{"compound": "monoclinic Al₂Au₂SeTe₃", "space_group": "C2", "method": "SG4", "formation energy per atom [eV per atom]": -0.22}
{"compound": "trigonal TiHfAsSb", "space_group": "P3m1", "system": "P3m1-type order, 38% pairs of dissimilar atoms", "method": "DFT-HSE06", "remark": "doubtful: it includes the strain energy of another functional's geometry", "formation energy per atom [eV per atom]": -0.84}
{"compound": "orthorhombic SnHfS₂Te₂", "space_group": "Imma", "system": "ε_biax = -2.4% in the (001) plane", "method": "PET-MAD-S 1.6 (machine-learned potential)", "mean atomic volume [Å3/atom]": 26.9}
{"compound": "monoclinic MoW₃Se₄Te₄", "space_group": "Pm", "system": "under biaxial strain of +3% in the (001) plane, other dimensions fixed", "method": "r²SCAN+D3(BJ)", "mean NN distance [Å]": 2.642, "smallest first-neighbour distance of tungsten [Å]": 2.515, "d_max from W to its first coordination shell [Å]": 2.976}
{"compound": "tetragonal sodium tetrathiotantalate (Na₃TaS₄)", "space_group": "I4̄2m", "method": "DFT-r2SCAN", "average electron effective mass [mₑ]": 1.13}
{"compound": "L10 IrV", "space_group": "P4/mmm", "method": "DFT-r2SCAN", "average DOS within approximately ±0.2 eV of the Fermi level [states/eV per atom]": 1.042, "mean Fermi velocity ⟨vF⟩ [10⁵ m/s]": 4.502, "shear modulus (VRH average) [GPa]": 126.7, "modulus of elasticity (Hill average) [GPa]": 332.8, "C11 [GPa]": 524.8, "C12 [GPa]": 141.7}
{"compound": "orthorhombic molybdenum iron boride (MoFe₂B₄)", "space_group": "Immm", "system": "ε_biax = -2% in the (001) plane", "method": "DFT-r2SCAN", "average DOS within approximately ±0.2 eV of the Fermi level [states/eV per atom]": 0.432, "electron spin polarization in an energy window around EF [%]": -35.41, "highest spin magnetic moment among all atomic sites [μ_B]": 1.325, "E(ε) − E(0) [meV per atom]": 13.35, "average in-plane normal stress (+ tensile, − compressive) [GPa]": -13.26}
{"compound": "orthorhombic Mn₅Ni₆Al intermetallic", "space_group": "Immm", "method": "MACE-MPA-0 (machine-learned potential)", "formation energy per atom [eV per atom]": -0.18}
{"compound": "orthorhombic lanthanum(III) telluride (La₂Te₃)", "space_group": "Fddd", "experiment": "La2Te3 (Th3P4-defect structure, I-43d): density 6.6 g/cm³", "method": "DFT-PBEsol", "density [g/cm3]": 5.508, "mean NN distance [Å]": 3.184, "lattice parameter along the a axis [Å]": 9.172, "unit-cell edge length b [Å]": 12.77, "unit cell dimension c [Å]": 27.20, "mean La-site bond distance (CN = 6) [Å]": 3.191}
{"compound": "monoclinic MnFePt₃Ni₃ intermetallic", "space_group": "C2/m", "method": "DFT (LDA)", "remark": "doubtful: it includes the strain energy of another functional's geometry", "formation energy per atom [eV per atom]": -0.12}
{"compound": "monoclinic SnHgAgLiS₃Te", "space_group": "Cm", "method": "r²SCAN+D3(BJ)", "remark": "doubtful: it includes the strain energy of another functional's geometry", "energy per atom referenced to the P1 atomic arrangement [meV per atom]": 43.18}
{"compound": "hexagonal tungsten molybdenum selenide (WMo₂Se₆)", "space_group": "P6̄m2", "system": "ε_biax = -3% in the (0001) plane", "method": "PET-OMAD-S+D3(BJ) (machine-learned potential)", "mean atomic volume [Å3/atom]": 18.4}
{"compound": "hexagonal GaHf₄GeC₂", "space_group": "P6̄m2", "method": "WC", "calculated bandgap energy [eV]": 0.00}
{"compound": "orthorhombic C₅H₇F₂N₅", "space_group": "Pnma", "method": "TASK", "mh* (harmonic average over directions) [mₑ]": 3.101}
{"compound": "monoclinic CoCs₂SeSF", "space_group": "Cm", "system": "ε_[112̄0] = -1%, uniaxial", "method": "DFT-PBEsol", "remark": "doubtful: it relaxed to a cell whose proportions differ from the given one's by over 8%", "mh* (harmonic average over directions) [mₑ]": 2.599, "E(ε) − E(0) [meV per atom]": 0.492, "uniaxial stress σ (positive in tension) [GPa]": -0.727}
{"compound": "orthorhombic yttrium scandium aluminum nitride (Y₂ScAlN₄)", "space_group": "Pmm2", "method": "DFT-r2SCAN", "formation energy per atom [eV per atom]": -1.74}
{"compound": "rhombohedral LuNi₄Ga₂Al intermetallic", "space_group": "R3̄m", "system": "ε_biax = -1% in the (101̄0) plane", "method": "HISS+SOC", "calculated bandgap energy [eV]": 0.00}
{"compound": "tetragonal Sc₃Li₄ intermetallic", "space_group": "I4/mmm", "method": "DFT-r2SCAN", "formation energy per atom [eV per atom]": 0.14}
{"compound": "CuAu-ordered copper indium sulfide", "space_group": "P4̄m2", "system": "ε_biax = -0.8% in the (001) plane", "method": "DFT-PBEsol", "E(ε) − E(0) [meV per atom]": 0.715, "average in-plane normal stress (+ tensile, − compressive) [GPa]": -0.627}
{"compound": "C6H8B2O4", "space_group": "P-1", "method": "rVV10", "average electron effective mass [mₑ]": 1.61}
{"compound": "monoclinic SnGeSTe", "space_group": "Pm", "system": "under uniaxial strain of +3% in the [010] direction, other dimensions fixed", "method": "rev-vdW-DF2", "average electron effective mass [mₑ]": 0.24}
{"compound": "tetragonal CoAg₂Cu₂ intermetallic", "space_group": "I4/mmm", "method": "DFT-HSE06", "average DOS within approximately ±0.2 eV of the Fermi level [states/eV per atom]": 0.230, "electron spin polarization in an energy window around EF [%]": -6.00, "highest spin magnetic moment among all atomic sites [μ_B]": 1.868}
{"compound": "monoclinic Al₄Co₄NbTaTi₂", "space_group": "Cm", "system": "ε_biax = -1.5% in the (001) plane", "method": "DFT-r2SCAN", "d_max from Ta to its first coordination shell [Å]": 2.945, "strain along the (001) plane normal [%]": 1.624}
{"compound": "trigonal Cu₄In₃Sn₃ intermetallic", "space_group": "P3m1", "method": "DFT-r2SCAN", "R at 589 nm [%]": 77.77, "extinction coefficient κ (λ = 589 nm)": 5.548, "RI at 193 nm": 0.619, "extinction coefficient κ (λ = 193 nm)": 1.999}
{"compound": "tetragonal Nb₂MoRu intermetallic", "space_group": "P4/mmm", "method": "TPSS", "average DOS within approximately ±0.2 eV of the Fermi level [states/eV per atom]": 0.474}
{"compound": "rhombohedral magnesium silver germanide (Mg₄Ag₃Ge)", "space_group": "R3̄m", "method": "PET-MAD-S 1.6 (machine-learned potential)", "lowest zone-center optical phonon frequency (negative if imaginary) [cm^-1]": 57.13}
{"compound": "MnFe8Pt3Pd4", "space_group": "P4mm", "method": "DFT-r2SCAN", "remark": "without LO-TO splitting", "maximum zone-center phonon frequency (no LO-TO splitting) [cm^-1]": 291}
{"compound": "trigonal HfSnS₃Te", "space_group": "P3m1", "method": "r²SCAN-L", "average DOS within approximately ±0.2 eV of the Fermi level [states/eV per atom]": 0.229}
{"compound": "trigonal Bi₄As₂Se₃", "space_group": "P3̄m1", "system": "ε_[11̄00] = +1.5%, uniaxial", "method": "rev-vdW-DF2", "remark": "doubtful: the gap is so narrow that the bands may be crossed or inverted", "calculated bandgap energy [eV]": 0.04}
{"compound": "MgPd2Ag", "space_group": "F-43m", "method": "DFT-r2SCAN", "mean atomic volume [Å3/atom]": 16.0}
{"compound": "Pd3IrGe4", "space_group": "C2/m", "method": "DFT-PBEsol", "lowest zone-center optical phonon frequency (negative if imaginary) [cm^-1]": 49.92}
{"compound": "tetragonal Hf₂FeZn intermetallic", "space_group": "P4/mmm", "method": "rSCAN", "magnetic moment per atom [μB/atom]": 0.12}